Computed values

compound; system; method; remark; result
α-cristobalite SiO2(101) with 4.9 single silanols per nm²; "reaction O-SiH3* + O3 → O-SiH2(OOOH)* (oxidant's insertion; following O-H* + SiH3(NiPr2) → O-SiH3* + HNiPr2; the grafted Si is bonded to one O of the surface), 1.63 nm² cell"; r2SCAN+rVV10; "not checked against measurements; one determinant describes ozone poorly"; "activation barrier (from the adsorbed state) 0.29 eV; transition-state energy (relative to the separated reactants) -0.02 eV; reverse barrier 3.95 eV; overall barrier (largest rise from any state to a later one) 0.29 eV"
Si(100)-(2×1), with one H on each dimer atom; reaction Si-H* + Si(nPr)(OMe)3 → Si-OMe* + SiH(nPr)(OMe)2 (Si(nPr)(OMe)3 = trimethoxy(propyl)silane), 1.18 nm² cell; optB88-vdW//r2SCAN+rVV10; r2SCAN+rVV10 missed its lab check on barriers; "activation barrier (from the adsorbed state) 1.32 eV; transition-state energy (relative to the separated reactants) 0.61 eV"